First-principles data

With r²SCAN+rVV10, we obtain for LiBeSnF7 (space group No. 14) a net moment of 0.00 μB/atom.
With GGA-PBE, we obtain for HfZrN (space group No. 160) a net moment of 0.00 μB/atom.
With r²SCAN, we obtain for Li4ZrPt3Au2 (space group No. 123) a net moment of 0.00 μB/atom.
With r²SCAN+rVV10, we obtain for YSeS (space group P4/nmm) a net moment of 0.00 μB/atom.
Calculations on Rb2InAlF6 (space group No. 225) with r²SCAN+rVV10 yield a net moment of 0.00 μB/atom.
With r²SCAN, we obtain for Ba2SmTaO6 (space group No. 201) (remark: 4f moments left out) a net moment of 0.00 μB/atom.
With r²SCAN+rVV10, we obtain for rock-salt CaSe (space group Fm-3m) a net moment of 0.00 μB/atom.
With r²SCAN, we obtain for Sr10Al2ClF25 (space group Fd-3m) a net moment of 0.00 μB/atom.
Calculations on Cs2SnH2Cl4 (space group No. 12) with r²SCAN yield a net moment of 0.00 μB/atom.
Calculations on CsBiOSe (space group No. 129) with HSE yield a net moment of 0.00 μB/atom.
Calculations on GdCo2B2C (space group No. 139) with r²SCAN yield a net moment of 0.00 μB/atom.
With r²SCAN, we obtain for K2SnO2 (space group No. 60) a net moment of 0.00 μB/atom.